When W (Im-3m) (shear plane (110), shear direction [001], remaining stresses zero) is calculated with DFT-r2SCAN, the strain energy at 1.4% shear strain is 1.5 meV atom⁻¹, the strain energy at 3.5% shear strain is 9.5 meV atom⁻¹, the strain energy at 7% shear strain is 36.7 meV atom⁻¹, the strain energy at 10.5% shear strain is 81.2 meV atom⁻¹, the strain energy at 14% shear strain is 140.7 meV atom⁻¹ and the strain energy at 17.5% shear strain is 211.9 meV atom⁻¹.

We ran rev-vdW-DF2//r2SCAN+rVV10 on MeNH2 adsorbed on bare monoclinic ZrO2(-111) (coverage 0.75 per nm², intact) and found that its adsorption energy, defined as E(adsorbate/surface) − E(surface) − E(free adsorbate) is -1.36 eV.

When pyridine adsorbed on Cu2O(100) with 5.6 bridging OH per nm² (a model of copper's native oxide) (1.43 nm² cell) is calculated with r2SCAN+rVV10 (remark: not checked against measurements), the molecular ΔE_ads (negative for binding) is -0.77 eV.

When Cr on Mo's site in Mo (Im-3m) is calculated with DFT-r2SCAN, the point-defect relaxation volume from a 216-site supercell calculation is -3.9 Å3, the nearest defect atom–Mo distance is 2.70 Å and the QTAIM charge of the Cr defect atom is 0.25 e.

We ran transition-state theory on optB88-vdW//r2SCAN+rVV10 on HfCl4 adsorbed on a full inhibitor layer of butyl(dimethylamino)dimethylsilane (bound by SiMe2(nBu)(NMe2) → SiC8H20N* + ½ H2; 1.3 per nm²) on clean (111) facet of Cu (lateral cell area: 1.48 nm²) (remark: not checked against measurements; it binds more strongly between the inhibitors; rates may be too high at low temperature; with estimated vibrations) and found that its Arrhenius E_des for intact molecular desorption at 250 °C is 0.60 eV, its log10 k_des (k_des in s⁻¹) for desorption of the intact molecule at 150 °C is 9.3, its log10 k_des (k_des in s⁻¹) for desorption of the intact molecule at 250 °C is 10.7 and its log10 k_des (k_des in s⁻¹) for desorption of the intact molecule at 350 °C is 11.6.

When gaseous SiHCl2I is calculated with ωB97X-D3(BJ), the μ is 0.76 D.

When the aqueous conversion of [Au(C2O4)(OH)(H2O)] (square planar, singlet, ligand bound by 2 carboxyl O) to [Au(C2HO4)(OH)2(H2O)] (square planar, singlet, ligand bound by 1 carboxyl O, protonated at carboxyl O) (balanced by liquid water; ligand, in any protonation state: oxalate) is calculated with ωB97M-V/SMD//B3LYP-D4 with 12 explicit outer waters and a learned potential's vibrations (remark: not checked against measurements; unsure by about 10 kJ/mol), the ΔG°(25 °C) is 35.0 kJ mol⁻¹.

We ran r2SCAN + Boltzmann transport with a constant mean free path on Na2HgPb (Cmcm) (r2SCAN structure, axes c < b < a) (remark: this method missed its lab check; so anisotropic that a polycrystal's value can lie far from the mean) and found that its 295 K Hall concentration (unsigned, from the mean Hall coefficient) is 0.120 ×10²² cm⁻³ and its μ_H(295 K) per nm of mean free path is 9.24 cm²/(V s).

When Si in place of Al at the 180° domain wall on (10-10) in wurtzite AlN (the zigzag inversion boundary IDB*, charge +1, one defect per 93 Å² of wall, wall moving held flat) is calculated with LDA on r2SCAN+rVV10 geometries (remark: not checked against measurements), the domain-wall motion barrier without the defect, for the same wall area is 2.976 eV.

We ran DFT-r2SCAN on a Ti atom (bonded to 5 N at 1.99 to 2.14 Å and 1 F at 2.16 Å; bonded to the added F; in the electrode's outer plane) at interstitial F (2.0 Å into the monoclinic HfO2(010) from the electrode's outer plane) in a stack of monoclinic HfO2(010) sandwiched between TiN(001) electrodes (remark: one small model of the interface; the stack has a lower, rebuilt form; includes a wider rearrangement of the stack; atoms move off their sites) and found that its topological (Bader) charge of Ti in the ground state is 1.88 e.

We ran ωB97X-D3(BJ) on the gas-phase oxidative addition PtCl2(CO) + HI → PtHCl2I(CO) (remark: a species has a lower, rearranged form) and found that its Hirshfeld partial charge on Pt in the reaction product is 0.43 e.

We ran HSE06 on r2SCAN geometries on slip by 1/2[1-10] on (111) in Ge (Fd-3m) (in the shuffle set) (remark: not checked against measurements; the cell has little or no gap) and found that its γ_us (normal and lateral relaxation) is 1527 mJ/m².